{"formula": "Mg2ZnN2", "sg": "I4/mmm, #139", "case": "(110) slab, 8.8-Å-thick slab", "xc": "HSE03", "electron affinity [eV]": 3.13}
{"formula": "Li3CuCl4", "sg": "R3m", "case": "(11-20) surface, 5.7 Å film", "xc": "PBEsol", "surface energy [J/m²]": 0.20}
{"formula": "LaNi2Ga", "sg": "P63/mmc", "xc": "PET-OMat-S (machine-learned potential)", "bulk modulus [GPa]": 81}
{"formula": "Fe2PtPd", "sg": "P4/mmm, #123", "xc": "PBEsol", "density of states within about 0.2 eV of the Fermi level [states/eV per atom]": 0.635, "spin polarisation near the Fermi level [%]": -46.90, "shear modulus (Hill average) [GPa]": 102.9, "Young's modulus (Hill average) [GPa]": 266.3, "elastic constant C11 [GPa]": 408.7, "elastic constant C12 [GPa]": 81.65}
{"formula": "La2LuScO6", "sg": "P-6m2, #187", "case": "(11-20) slab, 3.8-Å-thick slab", "xc": "HISS", "ionization potential [eV]": 6.52}
{"formula": "KRhTe2", "sg": "R3m, #160", "case": "point defect Mn_Rh, 1-in-7 replacement", "xc": "r²SCAN", "lattice constant a [Å]": 4.106, "lattice constant c [Å]": 23.53, "mean distance from the doped site to its 6 nearest neighbours [Å]": 2.826, "change in volume per atom [%]": 1.229}
{"formula": "Zr4VCN4", "sg": "P1, #1", "case": "neutral point defect v_Zr (site 1 of 4), 30-atom cell, chemical potentials of the pure elements", "xc": "LDA", "remark": "doubtful: it includes the strain energy of another functional's geometry", "formation energy [eV]": 4.30}
{"formula": "B7N5P2", "sg": "R3m, #160", "case": "point defect Si_B (site 5 of 7), 3.57% Si doping", "xc": "HSE06", "remark": "doubtful: the cell isn't fully relaxed", "density of states within about 0.4 eV of the Fermi level [states/eV per atom]": 0.070}